rhombohedral Fe2Co2Al(0001) surface (R-3m), 12.4 Å thick film by DFT (LDA) -> net magnetization 1.49 μB per atom
tetragonal CdCoOS(101) surface (P4/nmm), 10.2 Å thick film by DFT-PBEsol -> net magnetization 0.75 μB per atom
orthorhombic CoPt2Cu4(100) surface (Immm), 6.7 Å thick film by r2SCAN+rVV10 -> net magnetization 0.33 μB per atom
orthorhombic DyNiIn2 (Cmcm) by WC -> net magnetization 1.21 μB per atom
Ti2Co, slab model of the (001) surface, thickness ≈ 10 Å, indexed as {100} in the underlying cubic cell, Nb substituted for the outermost Ti by DFT (r2SCAN) -> net magnetization 0.76 μB per atom
rhombohedral LaCrAs2 (R-3m) by HSEsol -> net magnetization 0.74 μB per atom
Pt8Pd, slab model of the (110) surface, thickness ≈ 12 Å, indexed as {100} in the underlying cubic cell, Ni substituted for the outermost Pt by HSE12s -> net magnetization 0.74 μB per atom
rhombohedral ordered CrTa0.5Nb0.5C2 (R-3m) by DFT-PBEsol -> net magnetization 0.39 μB per atom